SScZr (No. 129); PBEsol; single-crystal elastic constant C33 84.85 GPa; single-crystal elastic constant C44 46.15 GPa; ħω_p (directional average) 3.521 eV; in-plane Drude plasma frequency 4.053 eV; bare c-axis plasma frequency ω_p,c 2.082 eV; directionally averaged resistivity–mean free path product 15.55 10⁻¹⁶ Ω m²
Br2FrK (No. 166); LDA (VWN); hole eff. mass (directional harmonic avg.) 1.316 m_0
Zn3Sn2SiP6 (C2), on the lattice of Zn3SiGe2P6; r2SCAN; average nearest-neighbor distance 2.283 angstrom; average nearest-neighbor distance at the 4-coordinate Sn site 2.459 angstrom
Au2Pt (No. 12), uniaxial strain ∥ [100]: -1.2%; r2SCAN; longest Au–X distance (X = first-shell neighbor) 2.906 angstrom; average lateral strain 0.599 %
Cd2HgMgS4 (No. 6); r2SCAN (remark: without LO-TO splitting); maximum zone-center phonon frequency (no LO-TO splitting) 337 1/cm
C2GaSnV4 (No. 187); HSE06; volume 12.3 A^3/atom
CdPbSe2 (C2/m); PBEsol; volume 25.3 A^3/atom
RuW5 (No. 65); LDA; computed band gap E_g 0.00 eV
LiRhSnZr (No. 216); evGW@r2SCAN; computed minimum vertical band gap 2.259 eV
Sr2Co3Ge (R-3m); MACE-MPA-0 (machine-learned potential) (remark: without LO-TO splitting); maximum zone-center phonon frequency (no LO-TO splitting) 166 1/cm
BGaHfTi2 (No. 123); BEEF-vdW; bulk modulus 128 GPa
CGe3Si2 (No. 44); PBEsol; volume 17.8 A^3/atom
B1 ScSe; LDA; near-Fermi-level density of states (DOS, window half-width ≈ 0.2 eV) 0.569 states/eV per atom; ⟨v_F⟩ 6.868 10⁵ m/s
Na2P2Pt (No. 63); HSE06; computed band gap E_g 0.00 eV
NbAl5 (R-3c); r2SCAN+SOC (remark: doubtful: it includes the strain energy of another functional's geometry); formation energy from the elements -0.27 eV/atom
O4SnZr (No. 14); PBEsol; elastic Debye temperature θ_D 547.4 K
GaRu3 (No. 225), lattice fixed to that of Fe3Ga; WC; near-Fermi-level density of states (DOS, window half-width ≈ 0.2 eV) 1.162 states/eV per atom; ⟨v_F⟩ 2.172 10⁵ m/s
MgN4SnY2 (No. 121); HSE12s; electron effective mass m* 0.28 m_0
CrSnO2 (P63/mmc), +1.5% biaxial strain in the (11-20) plane; LDA; maximum atom-resolved spin moment 3.044 μ_B
As2Mg2PSbSi2 (No. 5); SevenNet-l3i5 (machine-learned potential); v_t (polycrystal) 2.362 km/s; elastic Debye temperature θ_D 271.1 K
Cu3Au-type InPt3, uniaxially strained by +2.25% along [111], zero transverse strain; HSE06; near-Fermi-level density of states (DOS, window half-width ≈ 0.2 eV) 0.603 states/eV per atom; ⟨v_F⟩ 4.898 10⁵ m/s; total energy per atom referenced to zero strain 7.731 meV/atom; uniaxial stress (+ tensile, − compressive) 6.742 GPa
Y7ScO4 (C2); PBEsol; bulk modulus 93 GPa
H2I5In (No. 1); vdW-DF2; volume 40.5 A^3/atom
Ag (No. 225); PBEsol; room-temperature resistivity 1.6 uOhm cm; vs expt.: resistivity 1.62 μΩ cm (300 K, conductivity)
Ca2Co3La4Ni (No. 8); vdW-DF-cx (remark: doubtful: it includes the strain energy of another functional's geometry); formation energy from the elements 0.01 eV/atom
PtS6SnZr (No. 156), under +1.5% shear between [11-20] and [1-100]; rVV10; total energy per atom referenced to zero strain 0.813 meV/atom; shear stress 0.792 GPa
GaLaNPt (No. 129); r2SCAN; formation energy from the elements -1.15 eV/atom
Ni2RhTi (No. 139), lattice fixed to that of TiRhCu2; PBEsol; near-Fermi-level density of states (DOS, window half-width ≈ 0.2 eV) 1.066 states/eV per atom; ⟨v_F⟩ 1.922 10⁵ m/s; spin polarisation in the vicinity of the Fermi level -35.22 %; maximum atom-resolved spin moment 0.421 μ_B
ordered Cs0.6Li0.4I (No. 44); PET-OMAD-S (machine-learned potential) (remark: without LO-TO splitting); maximum zone-center phonon frequency (no LO-TO splitting) 308 1/cm
Cd2Hg2S5Zn (No. 119), under biaxial strain of -0.5% in the (001) plane; Stillinger-Weber (force field); min. optical phonon freq. at Γ (imag. as negative) 41.45 1/cm
Ba2Ga2O5 (Imma); PBEsol (remark: without LO-TO splitting); maximum zone-center phonon frequency (no LO-TO splitting) 849 1/cm
CaO2 (No. 63), lattice fixed to that of SrO2; PBEsol; average nearest-neighbor distance 1.803 angstrom; average nearest-neighbor distance at the 8-coordinate Ca site 2.515 angstrom